{"compound": "TaV4Cr", "space_group": "F-43m", "system": "Mo substituting for Ta, 1 in 4", "method": "GGA-PBE", "a-axis length [Å]": 6.973, "mean distance between the dopant and its 16 nearest neighbours [Å]": 2.915, "change in average atomic volume [%]": -0.687}
{"compound": "In3GaN4", "space_group": "R3m", "system": "(11-20)-oriented surface, 5.2 Å slab", "method": "r²SCAN", "ionisation energy [eV]": 5.25}
{"compound": "WSSe", "space_group": "R3m", "system": "freestanding sheet, number of layers: 1", "method": "LDA", "remark": "doubtful", "electron affinity χ [eV]": 3.45}
{"compound": "WMo2C3", "space_group": "P-6m2", "system": "Nb-on-Mo substitution, 1 in every 8 substituted", "method": "MACE-MPA-0 (machine-learned potential)", "substitutional energy [eV]": -0.24}